Simulation summary

compound & case & theory & remark & result \\
\hline
self-trapped holes (a peroxide at charge +2) in amorphous InGaZnO4 of low density (5.53 g/cm³) & localized within a few Å of a VBM O site, initially with d(O–Ga) = 1.95 Å and d(O–Zn) = 1.97, 2.04, 2.08 Å & r2SCAN meta-GGA & a learned potential made the glass; not checked against measurements, and a related check on crystals missed; a single hole may be bound too weakly; one site in one model; includes a lasting rearrangement of the glass; a lower form of another sort isn't counted & transition level ε(+1/+2) measured down from the CBM 0.51 eV; transition level ε(+1/+2) measured from the VBM 0.76 eV \\
substitutional Cl on the O site in amorphous Ga-Zn-O (Ga:Zn = 1:1) & O site, d(Ga–O) = 1.83, 1.88 Å and d(Zn–O) = 1.99 Å in the defect-free cell & HSE06 (relaxed in HSE06) & a learned potential made the glass; not checked against measurements; one site in one model; one of its charges may have a lower form; includes a lasting rearrangement of the glass & transition level ε(-1/+1) measured down from the CBM -0.10 eV \\